[HSEsol] Zr4C2TeSe (P-6m2), (11-20) slab, thickness t = 5.2 Å (remark: doubtful: it includes the strain energy of another functional's geometry): E_surf = 2.05 J m⁻²
[PET-OMat-S (machine-learned potential)] Ir3Co (I4/mmm), (100) slab, thickness t = 5.6 Å: E_surf = 2.80 J m⁻²
[PET-OMat-S (machine-learned potential)] CrMnRuSb (F-43m), (110) surface, 4.3 Å film: E_surf = 1.19 J m⁻²
[MACE-MPA-0 (machine-learned potential)] Ru3Ir (Pmmn), (100) slab, thickness t = 4.3 Å: E_surf = 2.56 J m⁻²
[EAM (force field)] Co2Pt2NiAl (P4mm), (110) slab, thickness t = 7.6 Å: E_surf = 2.12 J m⁻²
[optB86b-vdW] α-FeSi2, (110) slab, thickness t = 5.7 Å (remark: doubtful: it includes the strain energy of another functional's geometry): E_surf = 2.10 J m⁻²
[PET-OMat-S (machine-learned potential)] YCoSi (P4/nmm), (100) surface, 7.8 Å film: E_surf = 1.41 J m⁻²
[DFT (r2SCAN)] AuSnBi (F-43m), (110) surface, 12.1 Å film: E_surf = 0.42 J m⁻²
[MS-B86bl] NbW4Mo (P3m1), (11-20) slab, thickness t = 4.5 Å (remark: doubtful: it includes the strain energy of another functional's geometry): E_surf = 3.15 J m⁻²
[r2SCAN+SOC] TlI3 (Pnma), (001) surface, 9.6 Å film (remark: doubtful: it includes the strain energy of another functional's geometry): E_surf = 0.08 J m⁻²
[hybrid DFT (HSE06)] Pt2AuAg3 (P-3m1), (0001) slab, thickness t = 7.1 Å (remark: doubtful: it includes the strain energy of another functional's geometry): E_surf = 0.92 J m⁻²
[DFT (PBEsol)] Ca3Ga2Ge4 (C2/m), (010) surface, 8.2 Å film: E_surf = 0.89 J m⁻²
[DFT (PBEsol)] La2Ni3 (Cmce), (110) slab, thickness t = 8.8 Å: E_surf = 1.27 J m⁻²
[r2SCAN+SOC] SrMg2Y (P4/mmm), (110) surface, 5.6 Å film: E_surf = 0.71 J m⁻²
[DFT (PBEsol)] LaSc5Rh4 (P4/mmm), (110) slab, thickness t = 9.1 Å: E_surf = 1.48 J m⁻²
[DFT (LDA)] Sc5ZrN6 (C2/m), (010) slab, thickness t = 9.5 Å (remark: doubtful: it includes the strain energy of another functional's geometry): E_surf = 3.05 J m⁻²
[SevenNet-l3i5 (machine-learned potential)] SrNiGe2 (Cmcm), (001) surface, 6.3 Å film: E_surf = 0.71 J m⁻²
[PET-OMAD-S (machine-learned potential)] ScZrRuIr (F-43m), (110) slab, thickness t = 11.4 Å: E_surf = 2.06 J m⁻²
[DFT (r2SCAN)] MnFe2Co (Pmm2), (110) slab, thickness t = 5.7 Å: E_surf = 2.42 J m⁻²
[r2SCAN+rVV10+SOC] Pb2CdSeTe2 (P3m1), (11-20) slab, thickness t = 10.9 Å (remark: doubtful: it includes the strain energy of another functional's geometry): E_surf = 0.42 J m⁻²
[DFT (LDA)] MgY2Sc (P4/mmm), (110) slab, thickness t = 9.9 Å (remark: doubtful: it includes the strain energy of another functional's geometry): E_surf = 1.04 J m⁻²
[r2SCAN+SOC] Nb4N5 (I4/m), (110) slab, thickness t = 9.7 Å (remark: doubtful: it includes the strain energy of another functional's geometry): E_surf = 2.33 J m⁻²
[r2SCAN+D3(BJ)-ATM] Zr3N (R-3c), (11-20) surface, 14.0 Å film: E_surf = 2.54 J m⁻²
[r2SCAN+SOC] Ca4SnP (P4/mmm), (101) slab, thickness t = 16.4 Å (remark: doubtful: it includes the strain energy of another functional's geometry): E_surf = 0.53 J m⁻²
[PET-OMAD-S (machine-learned potential)] RuIrPd (P3m1), (11-20) surface, 8.1 Å film: E_surf = 2.71 J m⁻²
[DFT (PBEsol)] CsAlSe2 (C2/c), (001) slab, thickness t = 16.6 Å: E_surf = 0.47 J m⁻²
[PBEsol+D3(BJ)] In3Se2S2 (C2/m), (110) slab, thickness t = 14.8 Å (remark: doubtful: it includes the strain energy of another functional's geometry): E_surf = 0.74 J m⁻²
[DFT (PBEsol)] Cs2Li3I5 (C2/m), (010) surface, 4.7 Å film: E_surf = 0.12 J m⁻²
[hybrid DFT (HSE06)] α-Cu2V2O7, (010) slab, thickness t = 15.2 Å (remark: not the ground state): E_surf = 0.40 J m⁻²
[HISS+SOC] Ca2LaSbO6 (P21/c), (001) slab, thickness t = 4.1 Å (remark: doubtful: it includes the strain energy of another functional's geometry): E_surf = 1.57 J m⁻²
[hybrid DFT (HSE06)] BaCo2F6 (P-31m), (11-20) slab, thickness t = 10.6 Å: E_surf = 0.48 J m⁻²
[SOGGA] Pd2NiF8 (C2/m), (100) surface, 13.4 Å film (remark: not the ground state; doubtful: it includes the strain energy of another functional's geometry): E_surf = 0.91 J m⁻²